First-principles data

Task: estimate the RPBE at r2SCAN's lattice result for a complex of aluminum-site scandium and aluminum-site silicon in 2H-aluminum nitride (charge +1, C1 symmetry).
Answer: mean distance from Si to 4 N neighbours (for the defect's Si) 1.774 Å